[HSE06] N on O's site near the interface of amorphous Al2O3 on amorphous InGaZnO4, 6.5 Å into the amorphous InGaZnO4 from interface 1 (remark: one site in one model; a metastable level; the glass itself may hold the carrier; includes a wider rearrangement of the stack; an unsure charge correction; its depth differs with its charge; this method missed its lab check): (+7/+6) charge transition level above the a-InGaZnO₄ VBM = 2.30 eV
[HSE06] C on O's site with added H near the interface of amorphous HfO2 on amorphous InGaZnO4, 6.7 Å into the amorphous InGaZnO4 from interface 1 (remark: one site in one model; one charge is only metastable; the passivant doesn't stay bonded at the defect; includes a wider rearrangement of the stack; an unsure charge correction; its depth differs with its charge; this method missed its lab check): (+5/+4) charge transition level above the a-InGaZnO₄ VBM = 3.66 eV
[HSE06] vacant O site with 2 of the surrounding O atoms replaced by 2 N near the SiO₂/InGaZnO₄ interface (both amorphous, model 2), z = 0.5 Å into amorphous InGaZnO₄, with z = 0 at interface 2 (remark: one site in one model; the glass itself may hold the carrier; involves a charge at which two N have bonded as N2 or its anion; the defect moves or rebonds away from this site; includes a wider rearrangement of the stack; an unsure charge correction; this method missed its lab check): (+5/0) charge transition level above the a-InGaZnO₄ VBM = 1.79 eV